{"formula": "[Fe(C2H3O2)(H2O)5]⁺ in aqueous solution", "case": "octahedral, quintet, ligand bound by 1 carboxyl O; ligand, in any protonation state: acetate", "xc": "ωB97M-V/SMD//B3LYP-D4 with no outer waters", "Wiberg bond order of the Fe–O(carboxyl) bond": 0.24, "Fe–O(H2O) WBI": 0.15}